- Pb3CdTe4 (space group Cmmm), Li_Pb (site 2 of 2), 1/12 substitution: GGA-PBEsol substitution energy -0.34 eV
- perovskite NaCoF3, (100) face, 8.4 Å thick: r2SCAN+rVV10 (remark: not the ground state) ionization energy 5.37 eV